Calculated properties

* Rh3PdSi2 (space group Pmc2_1): r²SCAN mean ε2 over 800–2500 nm (interband only, no Drude term) 46
* CmHAt2 (space group P6_3/mmc): r²SCAN+rVV10 electron band mass 43.00 m_0